Compound & Symmetry & Case & Method & Remark & Result \\
\hline
orthorhombic yttrium monoaluminate & Pnma & In on the Al site, doped with 12.5% indium & hybrid DFT (HSE06) & - & theoretical largest spacing between adjacent energy levels near the Fermi level 7.293 eV; theoretical ε(lowest unoccupied) − ε(highest occupied) 7.293 eV \\
monoclinic CdAg$_4$Ge$_2$S$_7$ & Cc & - & DFT (r2SCAN) & - & theoretical largest spacing between adjacent energy levels near the Fermi level 1.144 eV; theoretical ε(lowest unoccupied) − ε(highest occupied) 1.144 eV \\
monoclinic Sb$_4$SSe$_3$Te$_2$ & Cm & neutral vacancy on the Te sublattice (3-fold site), 30-atom simulation cell & r²SCANh & doubtful: the cells may differ in a second way, such as a distortion that only some of them made, so their differences needn't come from the stated change & theoretical largest spacing between adjacent energy levels near the Fermi level 0.940 eV; theoretical ε(lowest unoccupied) − ε(highest occupied) 0.940 eV \\
RbC3O3 & C2/m & - & DFT (PBEsol) & - & theoretical largest spacing between adjacent energy levels near the Fermi level 2.573 eV; theoretical ε(lowest unoccupied) − ε(highest occupied) 0.950 eV \\
orthorhombic AlMgNO & Pca2$_1$ & - & DD-RSH-CAM & - & theoretical largest spacing between adjacent energy levels near the Fermi level 5.663 eV; theoretical ε(lowest unoccupied) − ε(highest occupied) 5.663 eV \\
Ag5 Au1 Te8 & No. 82 & neutral interstitial C atom, periodic cell with 28 atoms & HISS+SOC & - & theoretical largest spacing between adjacent energy levels near the Fermi level 0.573 eV; theoretical ε(lowest unoccupied) − ε(highest occupied) 0.573 eV \\
monoclinic WCl$_3$Br & C2/m & I on the Cl site (2-fold site), doped with 16.7% iodine & evGW0@r²SCAN & doubtful & theoretical largest spacing between adjacent energy levels near the Fermi level 1.309 eV \\
rhombohedral AlCdSbTe & R3m & Bi on the Te site, 1/7 substitution & hybrid DFT (HSE06) & - & theoretical largest spacing between adjacent energy levels near the Fermi level 1.206 eV; theoretical ε(lowest unoccupied) − ε(highest occupied) 0.000 eV \\